Within AM05, Zr substituting for La in LaCoIn5 (P4/mmm) (1 in 4) is found to have a density of electronic states g(E) within roughly 0.4 eV on either side of the Fermi level of 0.480 states/eV per atom.